compound  case  theory  remark  smallest bonded Mo–Mo distance [angstrom]  longest Mo–Mo bond length [angstrom]  r(Mo_surf–Cl_ads) [angstrom]  r(Mo_surf–W_ads) [angstrom]
pristine molybdenum (110) substrate  surface Mo atom (bonded to 10 Mo, and to 2 Cl and W of the adsorbate; 0.2 Å above the adsorbate-free surface's top heavy atom) beside reacted WCl6 (split into Cl2W (on Mo) and 4 × Cl (on Mo)), adsorbate coverage of 0.89 per nm²  r²SCAN+rVV10  other products may be lower  2.71  3.24  2.62  3.06